| Crystal | Space group | Functional | First-neighbor distance r(B–C) [Å] | First-neighbor distance r(Lu–C) [Å] |
|---|---|---|---|---|
| Lu3BC3 | #63 | DFT (r2SCAN) | 1.45 | 2.28 |